We ran r²SCAN with semicore states on an O atom (bonded to 3 In and 1 Zn at 1.99 to 2.23 Å) in amorphous In-Zn oxide (In:Zn = 5:1) (defect-free, quenched sample 2) (remark: such values missed their lab check; a learned potential made the glass) and found that its ¹⁷O C_Q is 2.43 MHz. When the gas-phase electron-impact dissociative ionization SeF5 + e⁻ → F⁺ + SeF4 + 2e⁻ is calculated with r²SCAN-D4//ωB97X-D3(BJ) (remark: not checked against measurements), the reaction threshold energy from thermochemistry at 0 K is 19.06 eV. We ran r²SCAN+rVV10 on the reaction In(CH3)* + F* + CH4(g) → In(CH3)2* + HF(g) at a top In atom (originally bonded to 6 F) on InF3(01-12) (1.17 nm² cell) (remark: not checked against measurements; a state may be metastable) and found that its ligand-uptake reaction energy is 1.82 eV. When the reaction Ti(CH3NCH2)(N(CH3)2)* → Ti(N(CH3)2)* + CH3NCH2* on Si-terminated C49-TiSi2(021) (axes a < c < b) is calculated with rev-vdW-DF2, the transition-state Ti–N bond length for the bond being broken is 2.65 Å, the imaginary frequency of the transition state (magnitude, rigid slab) is 168 cm⁻¹, the q_Bader(ads) at the TS is -0.34 e and the ΔZPE‡ (forward) is -0.04 eV.